First-principles data

Within G0W0@ωB97X-D3(BJ)//ωB97X-D3(BJ), gaseous C2F4 (name: tetrafluoroethylene) (remark: not checked against measurements) is found to have a binding energy of occupied level 9, counted from the highest, with levels of like energy grouped of 21.1 eV, a binding energy of occupied level 10, counted from the highest, with levels of like energy grouped of 22.6 eV, a binding energy of occupied level 11, counted from the highest, with levels of like energy grouped of 26.5 eV, a binding energy of occupied level 12, counted from the highest, with levels of like energy grouped of 39.1 eV and a binding energy of occupied level 13, counted from the highest, with levels of like energy grouped of 40.7 eV.
gaseous GeF2(OH)2 (name: difluorodihydroxygermane) was studied in G0W0@ωB97X-D3(BJ)//ωB97X-D3(BJ) (remark: not checked against measurements), where its binding energy of occupied level 9, counted from the highest, with levels of like energy grouped equals 20.7 eV, its binding energy of occupied level 10, counted from the highest, with levels of like energy grouped equals 32.4 eV and its binding energy of occupied level 11, counted from the highest, with levels of like energy grouped equals 37.1 eV.